First-principles data

We ran r2SCAN on the (10-10) surface of NiCu (space group P63/mmc) (4.3 Å film) and found that its WF is 4.85 eV.
We ran PBEsol on Ga3NAsSb(010) (space group Imm2, No. 44) (7.8 Å film) (remark: doubtful: the k-mesh, or the interpolation on it, may be too coarse) and found that its DOS within ~0.2 eV of EF is 0.224 states/eV per atom.